When hexagonal ordered K0.5Na0.5 [P6_3/mmc, no. 194] is calculated with GGA-PBEsol, the logarithmic mean energy of the phonons that couple is 6.9 meV and the product of λ and the phonons' mean square energy is 17 meV². When trigonal Lu4SnCN2 [P3m1, no. 156] is calculated with r²SCAN, the density is 10.64 g/cm³, the cohesive energy is 6.05 eV/atom and the states at Fermi level is 0.19 per eV per atom. We ran r2SCAN+D4 on monoclinic Ge2P2S6 [P2_1/c, no. 14] and found that its net magnetic moment is 0.00 μB/atom. We ran r²SCAN on cubic RhZnAs [F-43m, no. 216] and found that its net magnetic moment is 0.00 μB/atom.